| crystal | space group | method | mean atomic volume [Å³ per atom] |
|---|---|---|---|
| tetragonal ZnIn2SiO6 | I4/m | MACE-MPA-0 (machine-learned potential) | 10.8 |
| monoclinic MgSnZn2O4 | C2/m | DFT (PBE) | 12.2 |